First-principles data

Compound  Symmetry  System  Theory  Remark  Average DOS within approximately ±0.2 eV of the Fermi level [states/eV per atom]
AuInSb (110) surface  F$\bar{4}$3m, no. 216  9.4 Å film  hybrid DFT (HSE06)  doubtful  0.416